- pristine monoclinic ZrO2(-111), surface Zr atom (bonded to 6 O, and to Cl of the adsorbate; 0.8 Å below the adsorbate-free surface's top heavy atom; one of 2 alike) beside reacted SiMe3Cl (split into C3H9Si (on O) and Cl (on Zr)), surface coverage 0.75 nm⁻²: PBEsol ΔSCF on r2SCAN+rVV10 geometries (remark: its lab check passed, but had no case like this; other products may be lower; less sure for a transition metal in a compound) ΔBE(Zr 3d5/2) vs. the substrate peak -0.05 eV